Computed values

Crystal; Case; Theory; Remark; Initial-state contribution to the Ga 1s binding energy shift from the average over Ga atoms in the defect-free film [eV]; Ga 1s binding energy shift in the initial-state approximation, relative to the same atom without the defect [eV]
amorphous InGaZnO4 (cooled at 270 K/ps); "Ga atom (bonded to 5 O; 3.86 Å from the defect) at an O vacancy (charge 0; the missing O was bonded to 2 In and 2 Zn; nearest metals Zn at 1.7 Å, In at 1.9 Å, In at 2.1 Å, Zn at 2.6 Å and Zn at 3.2 Å)"; r2SCAN; "not checked against measurements; a learned potential made the glass; with the core hole its sign may differ"; -0.08; 0.09